crystal; system; method; remark; C_Q (e²qQ/h) of ¹¹⁵In [MHz]
low-density non-crystalline InGaZnO4 (mass density 5.53 g/cm³); "In atom (bonded to 5 O; to 6 O without the defect; 2.43 Å from the defect) at an O vacancy (charge +2; the missing O was bonded to 3 In and 1 Ga; nearest metals Ga at 2.1 Å, In at 2.4 Å, In at 2.4 Å, In at 2.6 Å and In at 3.1 Å)"; LAK on r²SCAN geometries; "such values missed their lab check, which had only other elements; a learned potential made the glass"; 218